When cubic Mg3ZnO4 [Pm-3m] is calculated with MACE-MPA-0+D3(BJ) (machine-learned potential), the mean atomic volume is 10 A^3/atom.